Crystal; Symmetry; Functional; Result
WMoSeS3; P3m1, trigonal; r2SCAN+rVV10; "⟨V_Bader⟩(W) 12.8 Å³; ⟨V_Bader⟩(Mo) 12.9 Å³; ⟨V_Bader⟩(Se) 22.9 Å³; ⟨V_Bader⟩(S) 21.2 Å³"
C24H16Cl2CuN2O4; P-1, triclinic; r2SCAN+rVV10; "elastic constant C45 4.9 GPa; elastic constant C46 3.3 GPa; elastic constant C56 3.5 GPa"
Sr2PdHfO6; P21/c, monoclinic; r2SCAN+SOC; "valence-band spin splitting 0.00 meV; spin-splitting parameter α of the valence band 0.00 eV Å; conduction-band spin splitting 0.00 meV; k-linear conduction-band spin-splitting coefficient 0.00 eV Å"
BaAgS2; P4/mmm, tetragonal; r2SCAN+rVV10; "interband ε2 at 3 eV 1.3; interband ε2 at 5 eV 3.2"
NiRhGe; Pnma; r2SCAN; "ε1 at 633 nm 0.95; imaginary permittivity ε″ at 633 nm 20"
C8H6AgNO2; P21/c, monoclinic; r2SCAN+rVV10; "electron effective mass along b 3.7 m_0; me* (16° from [101]) 5.7 m_0; me* (6° from [10−1]) 14 m_0"
Rh2ZrGe; Cmcm, orthorhombic; r2SCAN; cell volume per atom 16.0 Å³ per atom
K2YSbTe4; P2/m, monoclinic; r2SCAN+rVV10; "energy above the convex hull 3 meV per atom; cohesive energy (E_coh) 3.51 eV per atom; theoretical density 4.73 g cm⁻³; ΔHf (incl. SOC) -1.126 eV per atom"
W2RuB2; P4/mnc, tetragonal; r2SCAN; "interband ε2 at 3 eV 20; interband ε2 at 5 eV 16"
Y5Ga2; C2/c, monoclinic; r2SCAN; cell volume per atom 28.5 Å³ per atom
CsTiSe3; P-1, triclinic; r2SCAN+rVV10; VB1–VB2 splitting 0.25 eV
Nb2AlSb3; P-4m2; r2SCAN; bulk modulus B0 122 GPa
Tl2ThCl6; P21/c; r2SCAN shifted to the HSE06 gap+SOC; "RI (long-wavelength limit) 1.89; electronic dielectric constant 3.58; real refractive index (589 nm) 1.94; birefringence in the long-wavelength limit 0.012; double refraction for 589 nm light 0.013; Abbe number Vd 28"
Sc2NiRhAl4; Amm2, orthorhombic; r2SCAN; worst-axis ρ0λ 19.7 ×10⁻¹⁶ Ω m²
CaAg8In4; I4/mmm, tetragonal; r2SCAN; "reflectivity at 450 nm 67 %; reflectivity at 550 nm 74 %; reflectivity at 633 nm 78 %; reflectivity at 650 nm 78 %"
Sr2IrNbO6; C2/m, monoclinic; r2SCAN; "mean Bader charge on strontium atoms 1.64 e; mean Bader charge on iridium atoms 1.54 e; mean Bader charge on niobium atoms 2.76 e; mean Bader charge on oxygen atoms -1.26 e"
Ba2EuI6; P-62m, hexagonal; r2SCAN+rVV10; "Ba-site Vzz 5.78 ×10²¹ V/m²; EFG asymmetry (Ba) 0.00; absolute value of eQV_zz/h at the barium nucleus 33.0 MHz; highest ν_NQR(Ba) 16.5 MHz; Eu-site Vzz -6.47 ×10²¹ V/m²; EFG asymmetry (Eu) 0.00"
SrNiF5; P21/c; HSE06; calculated smallest direct gap 3.97 eV
BaPd6Au6; Immm, orthorhombic; r2SCAN; "ratio of absorption cross-section to particle volume for a small sphere suspended in water at wavelengths of 400 to 700 nm 21 μm²/μm³; ratio of absorption cross-section to particle volume for a small sphere suspended in water at wavelengths of 700 to 1350 nm 6.0 μm²/μm³"
Ca2FeAlAsO3; P4/nmm; r2SCAN; "n(Fe 3d) per atom summed over filled states 6.7; occupied Fe 3d band centre relative to EF -3.21 eV; n(Al 3p) per atom summed over filled states 0.7; occupied Al 3p band centre relative to EF -6.28 eV; n(As 4s) per atom summed over filled states 1.7; occupied As 4s band centre relative to EF -11.76 eV"
Yb2Pd(BO3)2; P-1, triclinic; r2SCAN; "plasma frequency ωp 0.15 eV; rms band velocity at the Fermi level 0.08 ×10⁵ m/s; product of electrical resistivity ρ and carrier mean free path λ 196 ×10⁻¹⁶ Ω m²; lowest Drude plasma frequency 0.05 eV; ħω_p (max) 0.25 eV; resistivity–mean free path product along the best axis 74.3 ×10⁻¹⁶ Ω m²"
RbLiMnTe2; I-4m2, tetragonal; r2SCAN; mean local plus induced spin moment per Mn atom 4.85 μB
potassium manganese fluoride (KMnF3); Imma, orthorhombic; r2SCAN+U; ΔEf -3.04 eV per atom
LiPbLaSe3; P21/m, monoclinic; r2SCAN+rVV10; "energy above the convex hull 60 meV per atom; cohesive energy (E_coh) 4.34 eV per atom; theoretical density 6.02 g cm⁻³; ΔHf (incl. SOC) -1.462 eV per atom"